When ordered Mg0.5Zn0.5O in R-3m, No. 166 (-1.5% uniaxial strain along [11-20]) is calculated with PBEsol, the wavenumber of the lowest-lying optical phonon at the Brillouin zone centre (negative if imaginary) is 106.8 cm^-1, the relative permittivity εr (electronic contribution, averaged over directions) is 4.092 and the orientationally averaged refractive index in the long-wavelength limit is 2.023. We ran PW91 on ZnAl2P2I2 in C2 (-1% biaxial strain in the (001) plane) and found that its computed lowest direct band-gap energy E_dir is 1.669 eV. We ran MACE-MPA-0 (machine-learned potential) on ordered Hf0.75Zr0.25O2 in Pmm2, No. 25 (-1.2% biaxial strain in the (100) plane) and found that its volume per atom is 11 Å^3/atom. We ran PBEsol on Si5C3Ge2 in I-4m2, No. 119 and found that its volume per atom is 14 Å^3/atom.